## Y3CuGa3Si2 (P-62m)
r²SCAN results
mean Bader basin volume (Y): 15.6 Å³
mean Bader basin volume (Cu): 16.6 Å³
mean Bader basin volume (Ga): 19.4 Å³
mean Bader basin volume (Si): 24.9 Å³

## K3Ag3As2 (R-3m)
r2SCAN+rVV10 results
calculated band gap: 1.29 eV

## La5ScSe6 (C2/m)
r2SCAN+rVV10 results
electrons per atom (filled shells, La 5d): 2.2
electrons per atom (filled shells, La 4f): 0.2
band centre from the Fermi level (filled shells, La 4f): -2.30 eV
electrons per atom (filled shells, Sc 3d): 1.8
band centre from the Fermi level (filled shells, Sc 3d): -2.96 eV
electrons per atom (filled shells, Se 4p): 4.5

## NaSn2 (C2/m)
r2SCAN shifted to the HSE06 gap results
calculated onset above band gap: 0.35 eV
onset of direct absorption at 10 per μm: 0.73 eV
direct absorption at 589 nm: 73 per μm
efficiency of an ideal solar cell 0.5 μm thick by direct absorption: 0.5 %

## TlTa3O6(SeO3)2 (P-3m1)
r²SCAN results
distance to the next valence band: 0.04 eV

## Mg3TiNi2 (Fd-3m)
r²SCAN results
field gradient Vzz (Mg): 1.23 ×10²¹ V/m²
field gradient's asymmetry (Mg): 0.84
quadrupole coupling size (Mg): 5.91 MHz
highest NQR line (Mg): 1.61 MHz
field gradient Vzz (Ti): -4.59 ×10²¹ V/m²
field gradient's asymmetry (Ti): 0.00

## Zr4PtZn (I422)
r²SCAN results
shear modulus: 24.7 GPa
Young's modulus: 69.6 GPa
Poisson ratio: 0.41
density: 8.61 g/cm³
hydrostatic bulk modulus: 125 GPa
universal anisotropy index: 2.0

## LaCoSi3 (Cmmm)
r²SCAN results
nearest neighbours (Co–Si): 2.29 Å
nearest neighbours (La–Si): 3.07 Å

## C18H15Br2NO2 (Pc)
r2SCAN+rVV10 shifted to the HSE06 gap results
onset of direct absorption at 1 per μm: 3.12 eV
calculated onset above band gap: 0.07 eV
onset of direct absorption at 10 per μm: 3.14 eV
direct absorption at 589 nm: 0.00 per μm
efficiency of an ideal solar cell 0.5 μm thick by direct absorption: 1.6 %

## Zr4GaAsN2 (P-6m2)
r²SCAN results
mean Bader basin volume (Zr): 13.7 Å³
mean Bader basin volume (Ga): 24.8 Å³
mean Bader basin volume (As): 22.6 Å³
mean Bader basin volume (N): 13.0 Å³

## ScPd7 (Fm-3m)
r²SCAN results
plasma frequency: 4.71 eV
rms Fermi velocity: 3.79 ×10⁵ m/s
resistivity times mean free path: 10.3 ×10⁻¹⁶ Ω m²

## Sc3MgS (Pm-3m)
r²SCAN results
states at the Fermi level per eV per atom of its element (Sc 3d): 0.86
states at the Fermi level per eV per atom of its element (S 3p): 0.022